First-principles data

Crystal, Case, Theory, Remark, "Electronic energy of the transition state relative to the separated reactants (2 Ge-O bonds form, Ge-Ge breaks, O-O breaks and H transfer) [kJ/mol]"
H2SO5-induced Ge–Ge bond oxidation in a Ge(GeH3)2(OH)-GeH3 cluster modeling elemental Ge under aqueous conditions, "3 extra explicit H2O, preassociated etchant at 1 mol/L, concerted oxidation", ωB97M-V/SMD//B3LYP-D4, "this method missed its lab check; probably too high, as this functional overestimates saddles with a long O-O bond", 53.6